LAK run on In3BN4 [P-6m2, hexagonal] finished: near-Fermi-level density of states (DOS, window half-width ≈ 0.2 eV) = 0.183 states/eV per atom
SevenNet-0 (machine-learned potential) run on LiNbO3-type ZnSnO3 finished: elastic modulus C44 = 60.66 GPa, Poisson's ratio (Hill) = 0.330, isotropic aggregate V_P = 6.245 km s⁻¹, transverse wave speed c_T in a polycrystalline solid = 3.147 km s⁻¹, Debye temperature Θ_D from the average sound velocity = 462.2 K
hybrid DFT (HSE06) run on Nb2MnIr2NiAl2 [P-4m2, tetragonal] finished: minimum optical phonon frequency ω_min at the Γ point (imaginary modes negative) = -74.67 cm^-1
hybrid DFT (HSE06) run on LaRuPbSi [P2_1/m, monoclinic], +2% uniaxial strain along [010] finished: calculated E_gap = 0.00 eV
hybrid DFT (HSE06) run on NiMoF6 [R-3] finished: elastic modulus C33 = 82.84 GPa, elastic modulus C44 = 39.99 GPa, highest spin moment of any atom = 1.804 μ_B, Poisson's ratio (Hill) = 0.107, isotropic aggregate V_P = 3.801 km s⁻¹, transverse wave speed c_T in a polycrystalline solid = 2.522 km s⁻¹
HSE06+D3(BJ) run on BiSb5Te9 [P3m1], on the lattice of InSb5Te9 finished: calculated minimum direct energy gap = 0.411 eV
PET-MAD-S 1.6 (machine-learned potential) run on LiGeBiSe3 [P3m1, trigonal], P3m1 order with 50% unlike pairs finished: ΔE_f = -0.60 eV per atom
DFT (PBEsol) run on Na2Mo2O7 [P-1, triclinic] finished: bulk elastic modulus = 46 GPa
HSE06+D3 run on C3H12AlN [R3m, rhombohedral], at 3 GPa finished: unit cell dimension a = 8.662 Å, cell parameter along the c axis = 6.131 Å, theoretical density = 1.114 g cm⁻³, nearest-neighbor distance averaged over all atoms = 1.228 Å
DFT (r2SCAN) run on ordered Al0.625Ga0.375N [C222, orthorhombic] (remark: doubtful) finished: hole effective mass (harmonic mean over directions) = 0.594 m0
DFT (LDA) run on MgCd5Te6 [C222, orthorhombic] finished: calculated E_gap = 0.70 eV
DFT (LDA) run on Sr2Rh2Ni [Immm, orthorhombic] (remark: doubtful: it includes the strain energy of another functional's geometry) finished: ΔE_f = -0.16 eV per atom
DFT (r2SCAN) run on HfZrCu2Ga2 [P-6m2], P-6m2 order with 75% unlike pairs (remark: doubtful: the cells may differ in a second way, such as a distortion that only some of them made, so their differences needn't come from the stated change) finished: energy relative to the P-6m2 ordering with 50% unlike pairs = -13.02 meV/atom
SCAN+rVV10 run on CI3F3Si [C2/m] (remark: doubtful: it includes the strain energy of another functional's geometry) finished: ΔE_f = -1.18 eV per atom
hybrid DFT (HSE06) run on CrPt2Cd [P4/mmm, tetragonal], -1.2% uniaxial strain along [110] finished: total magnetic moment per atom = 0.00 μB/atom
hybrid DFT (HSE06) run on Sc6MnTeSe [P-62m, hexagonal] finished: total magnetic moment per atom = 0.11 μB/atom
hybrid DFT (HSE06) run on SmS2 [P2_1/c, monoclinic] finished: highest spin moment of any atom = 4.945 μ_B
GLLB-SC run on ordered GeS0.5Se0.5 [Pmc2_1, orthorhombic] (remark: doubtful) finished: hole effective mass (harmonic mean over directions) = 1.642 m0
hybrid DFT (HSE06) run on WRu [Pmma, orthorhombic] finished: ΔE_f = 0.10 eV per atom
optB88-vdW run on MnPdP [P-62m, hexagonal] (remark: not the ground state) finished: total magnetic moment per atom = 1.19 μB/atom
hybrid DFT (HSE06) run on LiSeAsS [Cm, monoclinic], +0.5% biaxial strain in the (100) plane finished: calculated minimum direct energy gap = 0.975 eV, median optical transition energy = 1.720 eV
TM run on In2PbS5 [P1, triclinic], on the lattice of In2SnS5 finished: average electron effective mass = 0.33 m0
PET-OMat-S (machine-learned potential) run on ScIrSi3 [I4mm, tetragonal] finished: elastic modulus C44 = 38.72 GPa, Poisson's ratio (Hill) = 0.383
r²SCAN+rVV10 run on PtTiGeSi [P4mm, tetragonal] finished: volume per atom = 15.2 Å³ per atom